| compound | space group | case | functional | remark | Rh impurity formation energy in the Ti-rich limit, referenced to bulk Rh [eV] | Rh impurity formation energy in the Si-rich limit, referenced to bulk Rh [eV] |
|---|---|---|---|---|---|---|
| TiSi2 | Cmcm | Rh on Ti's site, rich limits set by the pure elements or spontaneous vacancies, ignoring other compounds | r2SCAN | not checked against measurements | 1.65 | 0.24 |